| Formula | Space group | Theory | Remark | net magnetization [μ_B/atom] |
|---|---|---|---|---|
| Ba2YGaTe5 | #36 | r²SCAN+rVV10 | - | 0.00 |
| Sc3GeN | #127 | GGA-PBEsol | - | 0.00 |
| Zn2Si2SbP3 | #5 | r²SCAN | - | 0.00 |
| AgCu2SbS4 | #121 | r²SCAN | - | 0.00 |
| Sc2Rh3Ge5 | #15 | r²SCAN | - | 0.00 |
| Ag2HgSiSeS3 | Cm | r²SCAN+rVV10 | - | 0.00 |
| Sr3Mg2O5 | #71 | r²SCAN | - | 0.00 |
| Zr4ZnGa3 | Pmm2 | r²SCAN | - | 0.00 |
| μ-Nb6Co7 | #166 | r²SCAN+rVV10 | - | 0.00 |
| SrZnBi2 | I4/mmm | r²SCAN | - | 0.00 |
| AuSb | #225 | r²SCAN | - | 0.00 |
| lautite (CuAsS) | #62 | r²SCAN | - | 0.00 |
| MnAu | P4/mmm | r²SCAN | - | 0.00 |
| ZnMoO2 | #166 | HSE | - | 0.00 |
| RbZnScTe3 | #63 | r²SCAN+rVV10 | - | 0.00 |
| LiVN2 | Pna21 | r²SCAN | - | 0.00 |
| BaPdGe2 | #59 | r²SCAN | - | 0.00 |
| Sc3AsTe2 | #166 | r²SCAN | - | 0.00 |
| ThIr2Ge2 | P4/nmm | r²SCAN | - | 0.00 |
| Cu2GeSe4 | I-42m | r²SCAN+rVV10 | - | 0.00 |
| DyTiO3Cl | #12 | r²SCAN+rVV10 | 4f moments left out | 0.00 |
| TlGdSe2 | #166 | r²SCAN | - | 0.00 |
| TaFeP | #62 | r²SCAN | - | 0.00 |
| ZrSn2O6 | #162 | r²SCAN+rVV10 | - | 0.00 |
| Sr2Co(BO3)2 | #12 | r²SCAN | - | 0.00 |
| Co2AsTe2 | #194 | r²SCAN+rVV10 | - | 0.00 |
| Ta4N5 | I4/m | r²SCAN+rVV10 | - | 0.00 |
| Sr2Cu(PO4)2 | #12 | r²SCAN+U | - | 0.00 |
| InGa2P3 | Cc | r²SCAN+rVV10 | - | 0.00 |
| YZn2SbO6 | #146 | r²SCAN | - | 0.00 |
| Pr3Pt4 | #148 | r²SCAN | 4f moments left out | 0.00 |
| Ba2P7Br | #11 | r²SCAN+rVV10 | - | 0.00 |